{"formula": "Mn2FeSi", "sg": "No. 139", "xc": "DFT (r2SCAN)", "colour CIELAB (L*)": 77, "colour CIELAB (a*)": 0.00, "colour CIELAB (b*)": 0.00, "colour CIELAB (C*)": 0.00}
{"formula": "CaLaPd10", "sg": "No. 47", "xc": "DFT (r2SCAN)", "colour CIELAB (L*)": 82, "colour CIELAB (a*)": -1, "colour CIELAB (b*)": 5, "colour CIELAB (C*)": 5}
{"formula": "Zr2P3S", "sg": "P4mm", "xc": "DFT (r2SCAN)", "colour CIELAB (L*)": 78, "colour CIELAB (a*)": -2, "colour CIELAB (b*)": 4, "colour CIELAB (C*)": 4}
{"formula": "CaAlSi", "sg": "P63/mmc", "xc": "DFT (r2SCAN)", "colour CIELAB (L*)": 71, "colour CIELAB (a*)": 1, "colour CIELAB (b*)": -1, "colour CIELAB (C*)": 1}
{"formula": "ThNi2H2", "sg": "No. 191", "xc": "DFT (r2SCAN)", "colour CIELAB (L*)": 82, "colour CIELAB (a*)": 0.00, "colour CIELAB (b*)": 8, "colour CIELAB (C*)": 8}
{"formula": "HfTiCr4", "sg": "F-43m", "xc": "DFT (r2SCAN)", "colour CIELAB (L*)": 85, "colour CIELAB (a*)": -1, "colour CIELAB (b*)": 5, "colour CIELAB (C*)": 5}
{"formula": "CuAu3Zn", "sg": "No. 15", "xc": "DFT (r2SCAN)", "colour CIELAB (L*)": 89, "colour CIELAB (a*)": 5, "colour CIELAB (b*)": 21, "colour CIELAB (C*)": 22}
{"formula": "Sc2PdS", "sg": "No. 63", "xc": "DFT (r2SCAN)", "colour CIELAB (L*)": 69, "colour CIELAB (a*)": 12, "colour CIELAB (b*)": 2, "colour CIELAB (C*)": 13}